- Hf2NiCu3Ga2 (P3m1), (11-20) surface, 10.3 Å film: GGA-PBEsol surface energy σ 2.0 J/m²
- trigonal Al3AuNiPdHf3 (P3, no. 143), neutral gold-on-aluminum antisite defect, 27-atom supercell: r2SCAN+SOC density of states within about 0.4 eV of the Fermi energy 0.517 states/eV per atom
- tetragonal RhTa (P4/nmm, no. 129), neutral oxygen interstitial, 32-atom supercell: HSE density of states within about 0.4 eV of the Fermi energy 0.595 states/eV per atom
- β-selenium dioxide (Pmc21, no. 26), iron dopant on a selenium site (site 1 of 2), with 6.25% iron: EV93 theoretical largest energy gap near the Fermi level 1.046 eV, theoretical energy separation between the highest filled and lowest empty states 1.046 eV
- TaNbV2O6 (R3), W substituting for Ta, 1 in 4: GGA-PBEsol (remark: doubtful: the cells may be in different spin or electronic states, so their differences needn't come from the stated change) density of states within about 0.4 eV of the Fermi energy 0.467 states/eV per atom, spin polarisation of the electronic states near the Fermi level 8.57 %, total magnetization of the cell 10.99 μB
- monoclinic CaSr2Ba3O6 (C2, no. 5): HSE mean separation ⟨d⟩ between strontium and its 6 closest neighbors 2.616 Å, mean separation ⟨d⟩ between barium and its 6 closest neighbors 2.715 Å
- monoclinic MoSc3N4 (P2/c, no. 13), sulfur dopant on a nitrogen site (next to 1 Mo and 5 Sc), substitution level 1/16: r²SCAN density of states within about 0.4 eV of the Fermi energy 0.203 states/eV per atom
- tetragonal GaMnGe (P4/nmm, no. 129), copper dopant on a germanium site, substitution level 1/8: TASK (remark: doubtful) total magnetization of the cell 25.11 μB
- cubic Cr4TaSc (F-43m, no. 216), zirconium dopant on a scandium site, substitution level 1/4: r²SCAN a 6.969 Å, doped-site bond distance d_avg, averaged over the 16 nearest neighbours 2.930 Å, change in cell volume per atom 0.413 %
- rhombohedral NiI3 (R-3, no. 148): r2SCAN+rVV10 theoretical energy gap 0.0 eV
- rhombohedral Sn4Pd2Ir (R-3m, no. 166), (10-11) face, slab thickness = 10.8 Å: GGA-PBEsol workfunction 4.3 eV
- cubic TbBa2SbO6 (Fm-3m, no. 225), (110) face, slab thickness = 8.9 Å: MACE-MPA-0 (machine-learned potential) surface energy σ 1.4 J/m²
- MgZr2Pt (P4mm), (110) surface, 4.7 Å film: r²SCAN workfunction 3.7 eV
- tetragonal IrBaGe (P4/nmm, no. 129), (100) face, slab thickness = 10.5 Å: DFT-LDA workfunction 2.1 eV
- hexagonal AlCrTaC (P63mc, no. 186), (10-10) face, slab thickness = 12.9 Å: r²SCAN workfunction 4.2 eV
- rhombohedral HgCd4S4Se (R3m, no. 160): Stillinger-Weber (force field) (remark: without LO-TO splitting) ω_max(Γ) 374 1/cm
- RhCu2Al3 (P-3m1): HSE theoretical energy gap 0.0 eV
- monoclinic SnCdK2S4 (C2, no. 5), (100) face, slab thickness = 10.6 Å: GGA-PBEsol electron affinity χ 3.9 eV
- cubic AlVAc2O6 (Fm-3m, no. 225): v2-sregTM density of states within about 0.4 eV of the Fermi energy 0.344 states/eV per atom, spin polarisation of the electronic states near the Fermi level 100 %, largest on-site spin moment 1.763 μB
- Ag4Al5 (P-1), (100) surface, 8.1 Å film: r²SCAN workfunction 4.1 eV
- cubic Co7Ti4Ge6 (Im-3m, no. 229), zirconium dopant on a titanium site, substitution level 1/8: HSE substitutional energy -0.4 eV
- hexagonal Co3ZrB2 (P6/mmm, no. 191), gallium dopant on a boron site, substitution level 1/12: WC density of states within about 0.4 eV of the Fermi energy 0.550 states/eV per atom
- tetragonal InAgZr2 (P4/mmm, no. 123), neutral oxygen interstitial, 32-atom supercell: r²SCAN largest displacement magnitude among host-lattice atoms 0.301 Å
- monoclinic Ca6Si2O (P21/c, no. 14), strontium dopant on a calcium site (site 1 of 3), substitution level 1/24: LC-ωPBE theoretical largest energy gap near the Fermi level 4.931 eV, theoretical energy separation between the highest filled and lowest empty states 4.931 eV